First-principles data

According to r²SCAN, monoclinic NbYF6 (space group C2/m, #12) has a magnetic moment of 0.25 μB/atom.
According to r²SCAN+rVV10, trigonal Nb4LiNaK2O8 (space group P3m1, #156) has a density of 5.60 g/cm³, an energy above competing phases of 6 meV/atom and a cohesive energy of 5.87 eV/atom.
At the derived from G0W0 from HSE06 level, monoclinic CdNa4O3 (space group P21/c, #14) shows a widening of HSE06's gap by G0W0 of 1.22 eV.
According to r²SCAN+rVV10, tetragonal LiGaO2 (lithium gallium oxide) (space group I-42d, #122) has a relative energy of the α-NaFeO2-type form of 2 meV per atom.
According to r²SCAN, MgMn2N2 (space group C2/m) has a volume of 10.5 Å³/atom.
At the PET-MAD, harmonic, on a structure that the potential relaxed and DFT didn't level, monoclinic Ti2Zn3N4 (space group Cm, #8) shows a lowest optical phonon at Γ (negative if imaginary) by a learned potential of 14 cm⁻¹, a highest phonon at Γ without the LO shift by a learned potential of 761 cm⁻¹, a lowest phonon among the waves that double the cell (negative if imaginary) by a learned potential of -15 cm⁻¹, a most imaginary phonon (negative, or 0 if there is none) by a learned potential of -15 cm⁻¹ and a top of the phonon spectrum by a learned potential of 761 cm⁻¹.
According to r²SCAN, VCrCo2Si2 (space group Pmc21) has a magnetic moment of 0.00 μB/atom.
At the r²SCAN+U level, MnTiO2(OH)2 (space group Fdd2) shows a formation energy of -2.14 eV/atom.